Computed values

a-InGaZnO4, Ga atom (neighbours O at 1.85, 1.85 and 1.86 Å; H at 1.61 Å; nearest metal Zn at 2.81 Å; 1.61 Å from the defect) at an O vacancy holding one H (charge +1; as H on metal; the missing O was bonded to 2 Ga and 2 Zn; nearest metals Zn at 1.7 Å, Ga at 1.7 Å, Ga at 2.3 Å, Zn at 2.6 Å and Zn at 3.6 Å) by LAK ΔSCF on r2SCAN geometries (remark: not checked against measurements; a learned potential made the glass; without the cell's charged background, about 0.2 eV higher per unit of positive charge) -> Ga 2p XPS binding energy shift vs. the mean over Ga atoms in the defect-free film 0.04 eV